First-principles data

rev-vdW-DF2 run on amorphous SiO2 with a surface OH density of 4.1 nm⁻², band of the Si-O stretch of OH bonded to Si (the higher in wavenumber of 2 such; 2 modes per cell) at the reacting site after the step O-H* + SiMe3(NMe2) → O-SiMe2(NMe2)* + CH4, 1.5 nm² per periodic cell (remark: such values missed their lab check in r2SCAN+rVV10; one small patch, and a learned potential made the glass; the product may have lower forms) finished: intensity-weighted band center in the harmonic approximation = 953 1/cm
r²SCAN ΔSCF on r²SCAN+rVV10 geometries run on bare (111)-oriented iridium surface, C atom (in C7H9; bonded to H and 2 C, and to Ir of the surface; C-C 1.44 to 1.48 Å, C-surface Ir 2.19 Å; one of 3 alike) of the adsorbed product of the step Ru(EtCp)2 → Ru(EtCp)* + EtCp*, adsorbed at a surface density of 0.98 × 10¹⁴ per cm² (remark: not checked against measurements; the product may have lower forms) finished: core-level C 1s binding-energy shift (relative to C bonded to H, 2 C and Ru in gaseous Ru(EtCp)2, the lower in binding energy of 2 such, after adding the adsorbate-free surface's work function) = 0.01 eV, initial-state part of the C 1s shift (relative to C bonded to H, 2 C and Ru in gaseous Ru(EtCp)2, the lower in binding energy of 2 such, after adding the adsorbate-free surface's work function) = 2.30 eV, final-state (screening) part of the C 1s shift (relative to C bonded to H, 2 C and Ru in gaseous Ru(EtCp)2, the lower in binding energy of 2 such, after adding the adsorbate-free surface's work function) = -2.29 eV
HSE06 run on theta-Al2O3 (space group C2/m), gallium-on-aluminum substitution paired with a nitrogen-on-oxygen substitution, charge 0, spin 1/2, on the Al site with 4 O at a mean 1.77 Å and the O site with 3 Al at a mean 1.79 Å, about C1 symmetry, nucleus: Ga with 3 O at 1.82 to 1.86 Å and 1 N at 1.85 Å, part of the defect, 1.85 Å from the atom with the most spin finished: ⁶⁹Ga quadrupolar coupling constant CQ = 21.2 MHz, asymmetry parameter η = 0.82, Voronoi spin population of the atom = 0.001 electrons, net s-electron spin within the atom's projector augmented-wave sphere = -0.007 electrons, Np↑ − Np↓ in the atom's PAW sphere = -0.009 electrons, d-projected spin magnetization within the atom's PAW sphere = 0.011 electrons
DD-PBE0 on HSE06 geometries run on baddeleyite-type HfO2, tungsten-on-hafnium substitution paired with a native oxygen interstitial, charge -1, spin 1/2, about C1 symmetry, nucleus: W with 8 O at 1.96 to 2.33 Å, part of the defect and with the most spin finished: Voronoi spin population of the atom = 0.767 electrons
RPBE ΔSCF on r²SCAN+rVV10 geometries run on (110) surface of molybdenum with a 2×1 superstructure of oxygen in threefold hollows at half-monolayer coverage, C atom (bonded to 3 H and N; one of 2 alike) of intact adsorbed SiH3(NMe2), adsorbed at a surface density of 0.89 × 10¹⁴ per cm² (remark: not checked against measurements; at best metastable, as a reacted form is lower; the hole is probably overscreened in this small cell) finished: core-level C 1s binding-energy shift (relative to C bonded to 3 H and N in gaseous SiH3(NMe2), after adding the adsorbate-free surface's work function) = -0.77 eV
r²SCAN ΔSCF on r²SCAN+rVV10 geometries run on ruthenium (0001) bearing a complete H adlayer in the fcc positions, C atom (bonded to 3 H and N; one of 6 alike) of intact adsorbed Al(NMe2)3, adsorbed at a surface density of 0.99 × 10¹⁴ per cm² (remark: its lab check passed, but had no case like this; a bond of the surface opens) finished: C 1s binding energy (referenced to the Fermi level, calibrated to one measured line) = 284.92 eV
HSE06-D3//r²SCAN+rVV10 run on InMe3 adsorbed on bare 4H-SiC(11-20), coverage 0.93 per nm², reacted: split into InCH3 (on C and Si), CH3 (on Si) and CH3 (on C), 2 In-C bonds opened (remark: the same calculation in r2SCAN+rVV10 missed its lab check; other products may be lower) finished: reaction energy for chemisorption from the gas, with reaction at the surface (negative = exothermic) = -5.59 eV